First-principles data

Formula & System & Functional & Remark & Result \\
\hline
polar orthorhombic (Pca21) Hf0.5Zr0.5O2 with Ge on 18.8% of the cation sites & stress-free, one quasi-random Hf13Zr13Ge6O64 cell & r²SCAN+rVV10 & the polar phase is strongly distorted & crystal density 7.757 g/cm3 \\
amorphous HfO2 surface with an OH density of 6.7 nm⁻² & reaction O-H* + Hf(MeCp)2Me(OMe) → O-Hf(MeCp)2Me* + MeOH (Hf(MeCp)2Me(OMe) = methoxo(methyl)bis(methylcyclopentadienyl)hafnium) at a full inhibitor layer of bis(dimethylamino)dimethylsilane (bound by SiMe2(NMe2)2 + H* → SiC4H12N* + C2H7N; 1.7 per nm²), less one molecule per cell,, 1.19 nm² supercell & ωB97M-V//r²SCAN+rVV10 & not checked against measurements; a spectator ligand has slipped on or left its metal; one patch of a glass that a learned potential made & energy of the adsorbed products relative to the separated reactants -0.56 eV \\